Computed values

MnFe11Pt4Pd2Ni2 (I4mm) was studied in r2SCAN meta-GGA, where its net magnetization equals 2.0 μB per atom.